Calculated properties

With SOGGA, we obtain for the Rh_Pt defect (site 1 of 2) in Pt3 S8 V1 in P3̄m1, trigonal (1 in 9) (remark: doubtful: it includes the strain energy of another functional's geometry) a ΔE_sub of -0.17 eV.
With PET-OMat-S+D3(BJ) (machine-learned potential), we obtain for the In_Hg defect (site 1 of 2) in Hg2 S5 Se1 Zn4 in P3m1, trigonal (1 in 6) a ΔE_sub of -0.61 eV.
Calculations on the Al_Zn defect in As1 In3 Te4 Zn1 in P1, triclinic (1 in 4) with HSE06 (remark: doubtful: it includes the strain energy of another functional's geometry) yield a ΔE_sub of 0.66 eV.
Calculations on Hg substituting for Cd in YbCdGe in P31m (1 in 9) with MACE-MPA-0 (machine-learned potential) yield a ΔE_sub of 0.10 eV.
With r²SCAN, we obtain for the S_N defect (site 2 of 2) in Cr1 N1 Ta1 in P31m, trigonal (1 in 9) a ΔE_sub of 0.88 eV.
Calculations on the Lu_Sc defect (14-fold site) in Pd1 Sc2 in Fd3̄m, cubic (1 in 16) with LDA (remark: doubtful: it includes the strain energy of another functional's geometry) yield a ΔE_sub of 0.04 eV.
With LDA, we obtain for the Sn_Al defect in Al1 Cu4 Sc1 in F4̄3m, cubic (1 in 4) (remark: doubtful: it includes the strain energy of another functional's geometry) a ΔE_sub of 0.12 eV.
Calculations on Si substituting for P (site 2 of 3) in GaAl5P6 in P31m (1 in 18) with HSE06 (remark: doubtful: it includes the strain energy of another functional's geometry) yield a ΔE_sub of 3.23 eV.